PBE0-D3(BJ)/SMD//B3LYP-D4 predicts that the wet chemical oxidation of the In-P bond in InP (cluster model In(OH)2(H2O)-PH2) by HO2⁻ in water (3 extra explicit H2O, [etchant] = 1 M, multistep oxidation pathway) (remark: this method missed its lab check; the change with temperature is unreliable; B3LYP-D4 and ωB97M-V disagree, so the saddle may be misplaced; the metal has fewer neighbors than in many solids, so may react far more easily than its film; the metal may hold too few waters; ωB97M-V's barriers on metals are below measured ones) has a log10 of the Eyring rate per bond in s⁻¹ (80 °C, 1 mol/L of etchant) of -0.8.
r2SCAN+rVV10 predicts that a surface Ir atom (bonded to 9 Ir, and to O of the adsorbate; 1.2 Å below the adsorbate-free surface's top heavy atom) beside intact adsorbed Mo(CO)6 on Ir(111)-(2×2) with 0.25 ML of O in fcc sites (0.98 nm⁻² coverage) (remark: partly dissociated, with a bond stretched by over 18%; at best metastable, as a reacted form is lower; a bond of the surface opens) has a shortest bond length Ir-Ir of 2.67 Å, a longest bond length Ir-Ir of 2.74 Å and a bond length Ir-O (to the adsorbate) of 2.31 Å.
harmonic transition-state theory on RPBE//rev-vdW-DF2 predicts that CH2NH* decomposition to CH2* and NH* over the N-terminated (10-11) facet of epsilon-TaN has a log10 of the forward rate constant in s⁻¹ (200 °C) of -0.9, a log10 of the forward rate constant in s⁻¹ (300 °C) of 1.6, a log10 of the forward rate constant in s⁻¹ (400 °C) of 3.4, a log10 of the backward rate constant in s⁻¹ (300 °C, per site at unit coverages) of -6.8 and a log10 of the reaction probability per collision from the gas (300 °C) of 0.0.
HSE06 on r2SCAN geometries predicts that an O atom (bonded to 3 In and 1 Zn at 1.93 to 2.30 Å) in amorphous In-Zn oxide (In:Zn = 2:1) (defect-free, quenched sample 2) (remark: such values missed their lab check; a learned potential made the glass) has a quadrupole coupling C_Q of ¹⁷O of -2.29 MHz.
PBE0-D3(BJ) on r2SCAN+rVV10 geometries predicts that the reaction Si-O + H2O → Si-OH + H-O of one molecule with one Si-O bond in amorphous SiO2 of ordinary density, built by bond switching (at one 1.64 Å bond picked for a low product, with the attacked Si bonded to 4 O, and the leaving O to 2 Si at an angle of 143° to the bond) (remark: the glass is a bond-switching model) has a computed gap of the cell at Γ (before the molecule comes) of 8.31 eV, a computed gap of the cell at Γ (with the molecule beside it, before it reacts) of 7.70 eV, a computed gap of the cell at Γ (at the transition state) of 8.00 eV and a computed gap of the cell at Γ (in the product) of 8.04 eV.
RPBE gives the (210) TB in C54 TiSi2 (axis convention a < b < c (shortest to longest)) (remark: not checked against measurements) a work of separation of 2.21 J/m².
ωB97M-V//ωB97X-D3(BJ) predicts that the gas-phase dissociative electron attachment e⁻ + SF4 → SF3⁻ + F (remark: not checked against measurements) has a thermochemical threshold energy at 0 K of 1.12 eV.
r2SCAN+rVV10 gives a shorted capacitor of tetragonal (P4mm) KNbO3 (001) between VO2-ended SrVO3(001) electrodes (17 cation planes thick, ending in KO, cubic perovskite SrVO3 strained to fit the film, abrupt single-domain model, at the interface that the polarization points toward) (remark: not checked against measurements) a distance from the film's outermost cations to the electrode's first plane of 1.90 Å, a buckling of the electrode's first plane of 0.04 Å, a Bader charge of the nearer half of the electrode of 0.32 e/nm², a mean Bader charge of the film's outermost O of -1.16 e and a greatest height of the film's O beyond its outermost cations of -0.07 Å.
r2SCAN+rVV10 predicts that the reaction C5H4N* + H2O → pyridine + OH* at a full inhibitor layer of pyridine (bound by pyridine → C5H4N* + ½ H2; 4.7 per nm²) on bare copper(111) (supercell area of 1.48 nm²) has a H-C distance at the transition state (a bond that the reaction forms) of 1.43 Å, a O-H distance at the transition state (a bond that the reaction breaks) of 1.17 Å, a C-Cu distance at the transition state (a bond that the reaction breaks, shorter of two) of 2.46 Å, a C-Cu distance at the transition state (a bond that the reaction breaks, longer of two) of 3.15 Å, a N-Cu distance at the transition state (a bond that the reaction breaks) of 2.01 Å and a lower bound on the transition state's imaginary frequency of 899 cm-1.
r2SCAN+rVV10//rev-vdW-DF2 predicts that the reaction Rh(acac)2* → Rh(CH3C(O)CHC(CH2)O)(acac)* + H* on Si-terminated MnP-type RhSi(011) (axes b < a < c) (acac: acetylacetonate) (remark: the same calculation in rev-vdW-DF2 missed its lab check) has an activation barrier from the adsorbed reactant of 0.74 eV.
r²SCAN gives vacancy-assisted diffusion of substitutional Ru on Rh sites in Rh (Fm-3m) (path: the lowest for long-range travel) a migration barrier of 2.08 eV.
PBE0-D3(BJ)//ωB97X-D3(BJ) gives dissociative ionization of gaseous Mo(OH) to Mo + OH⁺ + 2 e⁻ by electron impact (remark: not checked against measurements) a thermochemical threshold energy at 0 K of 16.43 eV.
ωB97X-D3(BJ) predicts that gaseous MnF2⁺ (quintet, cation of: manganese difluoride) has a harmonic wavenumber (mode 1 of 3 in ascending order) of 208 cm-1, a harmonic wavenumber (mode 2 of 3 in ascending order) of 810 cm-1 and a harmonic wavenumber (mode 3 of 3 in ascending order) of 829 cm-1.
r2SCAN+rVV10 predicts that the reaction EtOH → OEt* + H* (by O-H scission, with the H going to the surface's N; EtOH = ethanol) on bare TiN(100) (1.16 nm² cell) has a H-N distance at the transition state (a bond that the reaction forms) of 1.26 Å, a O-H distance at the transition state (a bond that the reaction breaks) of 1.27 Å, a lower bound on the transition state's imaginary frequency of 1076 cm-1 and a zero-point correction to the transition-state energy (relative to the separated reactants) of -0.12 eV.
r2SCAN with half a core hole gives an O atom (neighbours Ga at 1.82 Å (which has 4 O), Ga at 1.91 Å (5 O), Ga at 1.93 Å (5 O); 2.64 Å from the defect) at an O vacancy (charge +2; the missing O was bonded to 3 Ga; nearest metals Ga at 2.6 Å, Ga at 2.8 Å, Ga at 2.8 Å, Ga at 3.0 Å and Ga at 3.2 Å) in amorphous-phase Ga2O3 (remark: such values missed their lab check; a learned potential made the glass) a shift of the onset of the O K-edge absorption (relative to the same atom without the defect) of -0.43 eV and a shift of the centroid of the O K-edge absorption (relative to the same atom without the defect) of -0.40 eV.
LAK on r2SCAN geometries predicts that an In atom (bonded to 5 O at 2.06 to 2.26 Å) in amorphous InGaZnO4 (defect-free, quenched sample 7) (remark: such values missed their lab check, which had only other elements; a learned potential made the glass; the sign means little, as η is near 1) has a quadrupole coupling C_Q of ¹¹⁵In of 259 MHz.